Simulation summary

[r2SCAN+rVV10] ferroelectric o-phase (Pca21) Hf0.5Zr0.5O2 (001) layer between two grounded W (110) contacts, 8 cation planes thick, ordered alloy, bcc W strained to fit the film, abrupt single-domain model, polarization counted from cubic fluorite, with Nb in place of the metal of the electrode's first plane at its top interface, polarized toward the top interface, at the interface that the polarization points toward (remark: not checked against measurements; the film reconstructed here): areal density of contacts from the film's O to the electrode's Nb = 13.9 per nm², shortest length of contacts from the film's O to the electrode's Nb = 2.08 Å, mean length of contacts from the film's O to the electrode's Nb = 2.21 Å, areal density of contacts from the film's Zr to the electrode's Nb = 13.9 per nm², shortest length of contacts from the film's Zr to the electrode's Nb = 2.90 Å, mean length of contacts from the film's Zr to the electrode's Nb = 3.28 Å